[r²SCAN+D3(BJ)-ATM] Sn2SiGeO8 in I-4m2: CBM effective mass = 0.25 m_e
[MACE-MPA-0 (machine-learned potential)] Sr2Pb4Sb3As in #8: max. Γ phonon freq. (computed cell) = 143.2 cm⁻¹
[PBEsol] strontium molybdenum oxide (Sr2MoO5) in #5, at 6 GPa: volume = 15.5 Å³/atom
[r2SCAN] CuSiP2 in #122: volume = 17.7 Å³/atom
[PET-OMAD-S+D3(BJ) (machine-learned potential)] Al3P2As in I-4m2: bulk elastic modulus = 82 GPa
[HSEsol] sodium selenide (NaSe) in #160: calculated energy gap = 1.28 eV
[r²SCAN+rVV10] intermetallic WTaNbMo3 in #35: volume = 16.2 Å³/atom
[r²SCAN+SOC] magnesium cadmium mercury telluride (MgCd2Hg2Te5) in #160: volume = 34.9 Å³/atom
[rVV10] Sc2In2Se5S in #8: crystallographic density Dx = 4.614 g cm⁻³, average nearest-neighbor distance = 2.617 Å, a-axis length = 20.43 Å, cell parameter along the b axis = 4.021 Å, c lattice constant = 6.955 Å, β (conventional cell) = 109.8 deg
[r2SCAN] strontium cadmium sulfide (Sr2CdS3) in #71: crystallographic density Dx = 4.231 g cm⁻³, average nearest-neighbor distance = 2.848 Å, a-axis length = 4.127 Å, cell parameter along the b axis = 5.941 Å, c lattice constant = 12.29 Å, ⟨dNN⟩ (S site, 6-fold coordination) = 2.931 Å
[PET-MAD-S 1.6 (machine-learned potential)] Mg3ZnO4 in Cmmm, +2.4% biaxial strain in the (001) plane: total energy per atom referenced to zero strain = 11.88 meV per atom, mean in-plane stress σ∥ (positive = tensile) = 8.165 GPa
[r²SCAN+D3(BJ)-ATM] KRbLaYTe4 in #10: hole eff. mass (directional harmonic avg.) = 0.440 m_e, max. Γ phonon freq. (computed cell) = 166.0 cm⁻¹, ΔE_mix vs. P2/m Rb2LaYTe4 and P2/m K2LaYTe4 = 7.863 meV per atom